bond-breaking step CH3CH2I* → CH3CHI* + hydrogen adatom on ruthenium (0001) with a preadsorbed CH2CHCHCH2 density of 2.0 nm⁻², lateral cell area: 1.02 nm²; harmonic transition-state theory on r2SCAN+rVV10//rev-vdW-DF2 (remark: the same calculation in rev-vdW-DF2 missed its lab check on clean surfaces' barriers; any barrier to entering the layer is left out; only an estimate, as no saddle converged; further bonds break past the saddle); log10 of the reaction probability per collision from the gas (300 °C, if the layer doesn't block it) -3.1
(101) surface of α-cristobalite SiO2 with 4.9 Q³ silanols/nm², band of the O-H stretch of hydrogen-bonded OH bonded to Si (one mode per cell) at the reacting site after the step O-HfCl(OH)2* + H2O → O-Hf(OH)3* + HCl (earlier: HfCl4 binds at O-H and loses Cl as HCl, then H2O replaces the grafted group's Cl with OH, releasing HCl (twice)), A_cell = 1.6 nm²; rev-vdW-DF2 (remark: the product may have lower forms); mean length of the stretching bonds 0.997 Å
the aqueous cleavage of the Ti-O bond of Ti(OSiH3)2(OH)-OSiH3 (a cluster model of a silicate of Ti) by H2O2 (keeping its O-O bond), 3 further explicit waters, etchant at 1 mol/L, a path on which the metal first binds the new group; ωB97M-V/C-PCM//B3LYP-D4 (remark: this method missed its lab check; in ωB97M-V/SMD it lies below a neighboring minimum, so is no barrier from that side; includes the metal's uptake of water; the metal may hold too few waters; forms with a further bridge, which can be much lower, were left out); Gibbs energy of the fourth transition state relative to the separated reactants (H transfer, 25 °C) 19.0 kJ/mol
ordered Hf0.5Zr0.5O2 (Pc, no. 7), La substituting for Zr next to W substituting for Hf (La_Zr–W_Hf), polar orthorhombic phase, Hf and Zr on alternating (001) planes, -1 charge state, spin S = 1, ≈C1 symmetry; DD-PBE0 on HSE06 geometries; net spin on all the Hf atoms 0.03 electrons; net spin on all the La atoms 0.01 electrons; net spin on all the O atoms 0.43 electrons; net spin on all the W atoms 1.49 electrons; net spin on all the Zr atoms 0.05 electrons
gallium zinc oxide (amorphous, 1 Ga per 5 Zn), O atom (bonded to 1 Ga and 2 Zn; to 1 Ga and 3 Zn without the defect; 3.54 Å from the defect) at an O vacancy (charge +2; the missing O was bonded to 4 Zn; nearest metals Zn at 1.6 Å, Zn at 1.9 Å, Zn at 2.2 Å, Zn at 2.5 Å and Zn at 3.1 Å); r2SCAN meta-GGA (remark: such values missed their lab check; a learned potential made the glass; includes a lasting rearrangement of the glass); quadrupole coupling C_Q of ¹⁷O 3.98 MHz; field-gradient asymmetry η 0.20
gas-phase reaction Mo(MeCp)(CO)(NO) + SiF(OH)(OSiH3)2 → MoH(OSiF(OSiH3)2)(MeCp)(CO)(NO), second reactant: a molecular model of a silanol beside a fluoride; surface modeled: silica; PW6B95-D3(BJ)//ωB97X-D3(BJ) (remark: not checked against measurements); activation enthalpy at 298 K (from separated reactants, singlet path) -35.8 kJ/mol
In-Ga-Zn oxide (amorphous, 3:1:1 metal atomic ratio), O atom (bonded to 3 In and 1 Zn; 3.17 Å from the defect) at interstitial H (charge -1; as a hydroxyl; nearest metals Zn at 2.3 Å, In at 2.4 Å, In at 2.5 Å, In at 3.0 Å and In at 3.2 Å); LAK on r2SCAN geometries (remark: such values missed their lab check; a learned potential made the glass; it may ionize in a larger cell; metals trap two of the electrons, and in HSE06 such forms are almost never as stable as charge +1; the sign means little, as η is near 1); quadrupole coupling C_Q of ¹⁷O -2.05 MHz
TaNI4* → TaNI3* + I* on the N-terminated ε-TaN(10-11) surface; r2SCAN+rVV10//rev-vdW-DF2 (remark: this method puts whole depositions too far uphill); reaction energy (each species adsorbed separately) -1.51 eV
WClF5 + HCl → WCl2F4 + HF (gas-phase protonolysis); ωB97X-D3(BJ); W-F distance (reacting bond in the first reactant) 1.84 Å; W-F Mayer bond order (reacting bond in the first reactant) 1.09; Hirshfeld charge on the W in the first reactant 0.91 e; H-Cl distance (reacting bond in the second reactant) 1.28 Å; H-Cl Mayer bond order (reacting bond in the second reactant) 0.99
theta-Al2O3 (C2/m), Hf on Al's site next to a vacancy of Al, charge +1, spin 3/2, on the Al site with 4 O at a mean 1.77 Å and the Al site with 4 O at a mean 1.77 Å, about Cs symmetry, nucleus: Al with 6 O at 1.81 to 2.01 Å, 3.51 Å from the atom with the most spin; HSE06 hybrid DFT (remark: the ground state is unsure; the isotropic part lacks core polarization); isotropic ²⁷Al hyperfine coupling a -7.42 MHz; axial ²⁷Al hyperfine coupling b (A∥ = a + 2b) 0.49 MHz
O_i near the Al2O3/GaN(0001) interface, d = 5.1 Å into a-Al2O3 from interface 2 (GaN N face (000-1) / Al2O3), 2×Al + 1×O in the 0 state, 3×Al in the -2 state; HSE06 hybrid DFT (remark: one site in one model; the defect moves or rebonds away from this site; its depth differs with its charge); net spin moment (charge state -1) 1 μB; length of the O atom's shortest bond, to Al (charge state -1) 1.793 Å; intrinsic atomic orbital (IAO) charge of the O atom (charge state -1) -0.60 e; largest Hirshfeld spin of one atom, on O (charge state -1) 0.61 μB
Mg substituting for Al at the Σ3 (111)[1-10] symmetric tilt grain boundary in CsCl-type NiAl, substituting on the most compressed Al site, one solute atom per 0.57 nm²; r2SCAN meta-GGA (remark: not checked against measurements); segregation energy from a substitutional site in bulk NiAl (negative if bound) 0.12 eV
additional O atom in a-Cu50Zr50, avg. over cells, w/o tunneling; r2SCAN + harmonic transition-state theory (remark: not checked against measurements; a site's energy may be too low, if the glass itself settled; a most stable site has a host atom moved to another place, and a lower one may have been missed; for H in metallic glasses such barriers are mostly above the measured ones; a learned potential made the glass; may be off by several orders of magnitude); log10 of the diffusivity in m²/s (25 °C) -38.5; log10 of the diffusivity in m²/s (100 °C) -32.1; log10 of the diffusivity in m²/s (400 °C) -20.8
nitrogen interstitial in the subsurface region of PtSi(011) (Si-terminated), lattice setting b < a < c, 1.3 × 10¹⁴ N atoms/cm², most stable site at depth ≤ 2.37 Å; RPBE on rescaled rev-vdW-DF2 geometries (remark: the same calculation in rev-vdW-DF2 missed its lab check on pure metals; a whole plane shifted sideways, so it may depend on the slab's size); absorption energy (N taken from gaseous NH3 minus 3/2 H2, negative if exothermic) 2.36 eV
Si(OEt)4 adsorbed on bare Cu2O(111), molecular adsorption, coverage 0.81 nm⁻²; rev-vdW-DF2//r2SCAN+rVV10 (remark: not checked against measurements); adsorption energy (negative if bound) -1.74 eV
bare Nb(110), ordered monolayer of the thiol C4H10S (R-SH → RS* + ½ H2, R = butyl), 5.21 molecules per nm², 2 per cell; r2SCAN+rVV10 on rev-vdW-DF2 geometries (remark: not checked against measurements); reaction energy per molecule (from the uncoated surface and the gas, negative if favourable) -3.04 eV; work function of the uncoated surface 4.68 eV
adsorbed 5-atom W cluster on hydroxylated monoclinic-phase HfO2(-111) carrying 2.3 terminal and 2.3 bridging OH per nm², minimum-energy surface-parallel geometry; r2SCAN+rVV10 (remark: the flat form isn't level); shortest W-W distance within the cluster 2.29 Å; shortest distance to a surface O atom 2.09 Å; net Bader charge on the cluster 0.96 e; net Hirshfeld spin moment on the cluster 1.7 μB; adhesion energy against the free cluster frozen in this shape (positive if bound) 8.07 eV
beta-Ga2O3, Si substituting for Ga next to Ti substituting for Ga (Si_Ga–Ti_Ga), charge state +1, occupying a 4-coordinated and a 6-coordinated Ga site, Cs point symmetry; PBEsol at r2SCAN's lattice; mean distance from Si to 4 O neighbours (for the defect's Si) 1.659 Å
rutile GeO2 (P42/mnm), Cd on Ge's site, charge -1, spin 1/2, about D2h symmetry, nucleus: O with 2 Ge at 1.79 Å and 1 Cd at 2.11 Å, 2.11 Å from the atom with the most spin, mean of 2 alike; PBEsol on HSE06 geometries (remark: the sign means little, as η is near 1); quadrupole coupling eQVzz/h of ¹⁷O 6.54 MHz
Hf0.5Zr0.5O2:(Al,Ta) in the polar Pca2₁ phase, on 6.25% and 6.25% of cation sites respectively, (001) film, 0% biaxial strain, Hf14Zr14Al2Ta2O64 SQS cell, single domain, axis 1 = long axis, axis 3 ∥ P (fluorite reference); DFT-LDA (remark: not checked against measurements); piezoelectric constant d33,f of a clamped film (along its normal) -4.31 pm/V
polar orthorhombic (Pca21) Hf0.5Zr0.5O2 with Sr on 3.12% of the cation sites and compensating vacancies on 1.56% of the O sites, (001) epitaxial film, biaxial strain of +1%, alloy modelled by one Zr16Hf15SrO63 SQS, spatially uniform switching where the spacer layers turn polar and the polar layers turn into spacers; r2SCAN+rVV10; mean travel of the anions relative to the cations 0.517 Å; effective charge of an anion over its travel -1.92 e
reaction in water of the H2F3⁻ anion with the silicon nitride model compound Si(NH2)2(OH)-N(SiH3)2 to break the Si–N bond, 1 M etchant, 3 more waters treated explicitly, associative channel; ωB97M-V/SMD//B3LYP-D4 (remark: this method missed its lab check; probably overstates the barrier, as another protonated group would leave first; ωB97M-V's Si-N barriers are far below those from measured etch rates); Gibbs energy barrier at 25 °C (largest rise from the reactants or any minimum reached first) 80.1 kJ/mol; log10 of the Eyring rate per bond in s⁻¹ (25 °C, 1 mol/L of etchant) -1.2
amorphous InGaZnO4 of low density (4.75 g/cm³), Zn atom (neighbours O at 1.88, 1.89 and 1.92 Å; nearest metal Ga at 3.04 Å; 2.85 Å from the defect) at an O vacancy (charge +2; the missing O was bonded to 1 In and 3 Zn; nearest metals Zn at 2.0 Å, Zn at 2.5 Å, In at 2.5 Å, Zn at 2.9 Å and Zn at 3.2 Å); LAK ΔSCF on r2SCAN geometries (remark: not checked against measurements; a learned potential made the glass; without the cell's charged background, about 0.2 eV higher per unit of positive charge); core-level Zn 2p binding-energy shift (relative to its element's mean in the defect-free film) 0.80 eV
hexagonal BN, vacancy on the N sublattice next to interstitial H (V_N–H_i), experimental lattice constants, q = 0; r2SCAN meta-GGA (remark: such values missed their lab check, which had only other elements); initial-state B 1s binding-energy shift from the perfect crystal (mean over 2 atoms 3.9 Å from the defect's centre) 0.35 eV